DFT results

According to DFT-PBEsol, the Σ87 (11 -7 2)[11-2] symmetric tilt grain boundary in bcc Mo (remark: the same calculation in r2SCAN missed its lab check) has a grain boundary energy per unit area of 2.174 J m-2.

According to DFT-HSE06, a substitutional Ag impurity in c-Si (net spin 2 μB at charge +1 and 1 μB at charge 0) (remark: the spin is unsure; such values missed their lab check) has a ΔE_rel at q = +1, initial geometry q = 0 of 0.08 eV, a Huang-Rhys parameter for charge state +1, from the relaxed geometry of charge state 0 of 4.8, an effective phonon energy ħΩ in charge state +1, along the +1/0 configuration coordinate of 17 meV, a ΔE_rel at q = 0, initial geometry q = +1 of 0.09 eV, a Huang-Rhys parameter for charge state 0, from the relaxed geometry of charge state +1 of 5.5 and an effective phonon energy ħΩ in charge state 0, along the +1/0 configuration coordinate of 17 meV.